Crystal & Theory & Remark & Surface migration energy by the hopping mechanism, easiest direction [eV] \\
\hline
Cu self-adatom on Cu(100) in the presence of 0.25 ML N & GGA-PBEsol & not checked against measurements; the added element's arrangement is assumed & 0.796 \\